Within r²SCAN, NaGaO2 [Pna21] is found to have a hole effective mass in the heaviest direction of 7.83 mₑ, an energy separation between the highest and second-highest valence bands at the VBM k-point of 0.05 eV, a smallest vertical gap to the next band up among states near the conduction band edge of 3.38 eV and a minimum VB1–VB2 splitting over states near the VBM of 0.00 eV.
Within r²SCAN, Si₅N₇ [P3̄] is found to have an E_f of -1.20 eV/atom.
Within harmonic phonons in HSE06 (as a correction to r²SCAN's), KCuS₂ [Cmcm] (element: Cu) is found to have a lowest HSE06 optical phonon frequency at Γ (negative if imaginary) of 30 1/cm, a highest Γ-point phonon frequency without LO-TO splitting (HSE06) of 411 1/cm, a lowest phonon frequency at cell-doubling wavevectors (HSE06, negative if imaginary) of 25 1/cm, a largest imaginary phonon frequency (HSE06, given as negative, 0 if none) of 0 1/cm, a maximum phonon frequency (HSE06) of 418 1/cm and a first moment of the normalized HSE06 phonon DOS of 186 1/cm.
TbTl [P4/mmm] was studied in GGA-PBEsol, where its PBEsol orientation-averaged coefficient of linear thermal expansion α at 300 K in the full quasiharmonic approximation equals 18.5 ×10⁻⁶ K⁻¹, its PBEsol percentage of the other modes' thermal expansion cancelled at 300 K by phonons that stiffen on expansion equals 0.0 % and its mismatch between the PBEsol mean linear thermal expansion coefficient at 300 K and 21 × 10⁻⁶ K⁻¹ equals 4.3 ×10⁻⁶ K⁻¹.